DFT results

| Compound | Symmetry | System | Functional | Remark | Result |
|---|---|---|---|---|---|
| CdCo2O4 | Fd-3m | element: Co | r2SCAN+U+V | - | mean U_LR (r2SCAN) 7.71 eV; average metal–ligand intersite Hubbard V from linear response (r2SCAN) 1.11 eV |
| LiCrP2O7 | C2 | (20-1) surface | r2SCAN+U | - | γ_surf 1.13 J/m^2 |
| Cu2MgSnSe4 | I-4 | - | ensemble Monte Carlo (on r2SCAN's valleys corrected by HSE06) | - | relative decrease in electron velocity between the peak-velocity field and twice that field 25 %; maximum of the electron velocity–field curve 1.41 10⁷ cm/s; field required for 90% of maximum electron velocity 8.6 kV/cm; Monte Carlo electron mobility along the field 2000 cm2/V·s; electron peak-velocity field 12 kV/cm; average carrier energy for electrons under a 100 kV/cm applied field 0.510 eV |
| CdSnGeSbP(0 1 1) surface | P1 | - | DFT-r2SCAN | perhaps lowered by a distortion | γ_surf 0.48 J/m^2 |